Computed values

SCAN predicts that CuCdGaS3 [Cm] (remark: doubtful: it includes the strain energy of another functional's geometry) has a formation energy from the elements of -0.7 eV per atom.
PET-OMat-S (machine-learned potential) predicts that low-temperature orthorhombic NaCN [Pmmn] has a formation energy from the elements of -0.3 eV per atom. Experiment gives NaCN (III) a formation enthalpy of -21.46 kcal/mol.
DFT-PBEsol gives HfZn<sub>5</sub> [No. 65] a formation energy from the elements of -0.1 eV per atom.
rMS-RPBEl predicts that TiRuAl<sub>4</sub> [No. 38] has a formation energy from the elements of -0.4 eV per atom.
DFT (LDA) predicts that ordered GaGeTe<sub>0.75</sub>S<sub>0.25</sub> [No. 6] has a formation energy from the elements of -0.3 eV per atom.
MACE-MPA-0 (machine-learned potential) gives Ca<sub>4</sub>Sn<sub>2</sub>SeO<sub>7</sub> [No. 6] a formation energy from the elements of -2.4 eV per atom.
HSE06+D3(BJ) gives Zr<sub>2</sub>TiSSe<sub>5</sub> [No. 8] a formation energy from the elements of -1.5 eV per atom.
PET-MAD-S 1.6 (machine-learned potential) predicts that Ba2CaSnS4 [P2/m] has a formation energy from the elements of -1.9 eV per atom.
PET-MAD-S 1.6 (machine-learned potential) predicts that BaPbF<sub>2</sub>Br<sub>2</sub> [No. 99] has a formation energy from the elements of -2.7 eV per atom.
rVV10 predicts that SnZnTe<sub>2</sub> [No. 156] has a formation energy from the elements of -0.2 eV per atom.
MACE-MPA-0 (machine-learned potential) gives NbNi<sub>6</sub>Ga [No. 123] a formation energy from the elements of -0.3 eV per atom.
DFT (LDA) gives ordered InP<sub>0.4</sub>As<sub>0.4</sub>Sb<sub>0.2</sub> [No. 160] a formation energy from the elements of -0.2 eV per atom.